Calculated properties

Calculations on Al2AsSb in R3m with PBEsol+D3(BJ) yield a reciprocal of the direction-averaged inverse hole effective mass of 0.170 m_0.

With WC, we obtain for a two-dimensional crystal of Bi1 Sb1 Sn1 Te4 a reciprocal of the direction-averaged inverse hole effective mass of 0.670 m_0.

With GLLB-SC, we obtain for trigonal C6 Si5 Sn1 in P3m1 (+2.25% biaxial strain in the (0001) plane) a reciprocal of the direction-averaged inverse hole effective mass of 0.673 m_0.

With DFT-r2SCAN, we obtain for monoclinic Al4 Mg1 O8 Zn1 in Cm (-0.75% biaxial strain in the (001) plane) a reciprocal of the direction-averaged inverse hole effective mass of 3.268 m_0, a ΔE vs. the undeformed cell of 1.107 meV/atom and an average in-plane stress (tensile positive) of -2.221 GPa.

Calculations on trigonal H8 Mg2 Sn1 Sr1 in P-3m1 with DFT-PBE yield a reciprocal of the direction-averaged inverse hole effective mass of 0.683 m_0.

Calculations on BaAl2SnO6 in R32 with PBE+U yield a reciprocal of the direction-averaged inverse hole effective mass of 1.090 m_0.

With GLLB-SC, we obtain for trigonal Ga1 In2 P3 in P3m1 (+1.5% biaxial strain in the (0001) plane, other dimensions held) a reciprocal of the direction-averaged inverse hole effective mass of 0.194 m_0.

Calculations on rhombohedral Al2 La1 Lu1 O6 in R32 (+3% biaxial strain in the (0001) plane) with PBE+D3(BJ) yield a reciprocal of the direction-averaged inverse hole effective mass of 0.916 m_0.

With DFT (LDA), we obtain for tetragonal Br2 Cd1 O2 Zr1 in P4mm (at 2 GPa) a reciprocal of the direction-averaged inverse hole effective mass of 1.510 m_0.

Calculations on trigonal S1 Se1 Zn2 in P3m1 (+3% biaxial strain in the (0001) plane, other dimensions held) with DFT-PBEsol yield a reciprocal of the direction-averaged inverse hole effective mass of 0.313 m_0, a ΔE vs. the undeformed cell of 17.67 meV/atom and an average in-plane stress (tensile positive) of 4.437 GPa.

Calculations on cubic Br6 Cs2 Pb1 Sn1 in Fm-3m (+0.8% uniaxial strain along [001]) with DFT-PBEsol yield a reciprocal of the direction-averaged inverse hole effective mass of 0.078 m_0, a ΔE vs. the undeformed cell of 0.381 meV/atom and a uniaxial stress σ (positive in tension) of 0.405 GPa.

With r2SCAN+D3(BJ), we obtain for tetragonal S2 Sb2 Te1 in I4_1md (remark: doubtful) a reciprocal of the direction-averaged inverse hole effective mass of 0.707 m_0.

Calculations on rhombohedral K1 O3 Ta1 in R3m with DFT-PBE (remark: doubtful) yield a reciprocal of the direction-averaged inverse hole effective mass of 1.534 m_0.

Calculations on matlockite-type BaFI in P4/nmm (-0.75% uniaxial strain along [110]) with DFT-r2SCAN (remark: doubtful) yield a reciprocal of the direction-averaged inverse hole effective mass of 1.014 m_0.

With DFT-PBEsol, we obtain for tetragonal Ca1 Ga1 O6 Sb1 Sr1 in I-4 (remark: doubtful) a reciprocal of the direction-averaged inverse hole effective mass of 1.455 m_0.

With DFT-PBEsol, we obtain for monoclinic Al2 In5 N7 in C2 (-0.8% biaxial strain in the (001) plane) a reciprocal of the direction-averaged inverse hole effective mass of 0.234 m_0, a ΔE vs. the undeformed cell of 1.327 meV/atom and an average in-plane stress (tensile positive) of -1.813 GPa.